bridgmanite (MgSiO3) (Pnma)
functional: MACE-MPA-0+D3(BJ) (machine-learned potential)
energy relative to the C2/m structure: -41.00 meV/atom